Simulation summary

AM05 gives the V_Al (q = 0) defect in YMn₂Al₂C [P4/mmm] (supercell size: 24 atoms) an electronic DOS in a window of about ±0.4 eV centered on the Fermi energy of 0.640 states/eV per atom, a spin polarization near the Fermi level of -19.97 %, a net μ$_{spin}$ per cell of 9.675 μ_B and a largest local magnetic moment (spin contribution) of 1.560 μ_B.
PET-OMat-S (machine-learned potential) gives the (11-20) facet of LiAuC$_2$ [P-6m2] (film thickness 16.9 Å) a γ$_{surf}$ of 0.19 J/m².
WC predicts that ZnAl [P4/nmm] (remark: doubtful) has an electronic DOS in a window of about ±0.4 eV centered on the Fermi energy of 0.337 states/eV per atom.
DFT (PBEsol) gives a Sb$_\text{Se}$ center in strontium selenite [Pnma] (with 12.5% antimony) (remark: doubtful) a net μ$_{spin}$ per cell of 0.333 μ_B and a largest local magnetic moment (spin contribution) of 0.058 μ_B.